α-cristobalite SiO2(101) (4.9 single silanols per nm²) with adsorbed PF5, molecular adsorption, coverage 0.61 nm⁻² by rev-vdW-DF2//r²SCAN+rVV10 (remark: the same calculation in r2SCAN+rVV10 missed its lab check; at best metastable, as a reacted form is lower in r2SCAN+rVV10) → binding energy to the surface (negative if bound) -0.44 eV
ZrCl4 adsorbed on fluorinated α-Al2O3(0001), with 15.3 bridging F per nm², coverage 0.73 per nm², intact by RPA@PBEsol//r²SCAN+rVV10 (remark: not checked against measurements) → binding energy to the surface (negative if bound) -0.25 eV
BF3 adsorbed on silicon (100)-(2×1) terminated with one Cl per dimer atom, molecular adsorption, coverage 0.85 nm⁻² by HSE06-D3//r²SCAN+rVV10 (remark: not checked against measurements) → binding energy to the surface (negative if bound) -0.14 eV
GeCl4 on am-HfO2 with a surface OH concentration of 6.7×10¹⁴ cm⁻², molecular adsorption, coverage 0.84 nm⁻² by HSE06-D3//r²SCAN+rVV10 (remark: not checked against measurements; one small patch, and a learned potential made the glass; at best metastable, as a reacted form is lower in r2SCAN+rVV10) → binding energy to the surface (negative if bound) -1.44 eV
C2H6/Mo(111) adsorption system by RPBE//rev-vdW-DF2 (remark: the same calculation in rev-vdW-DF2 missed its lab check) → ΔE_ads (negative for stable adsorption) 0.15 eV, reaction energy of formation from gaseous CH4 and gaseous H2 0.97 eV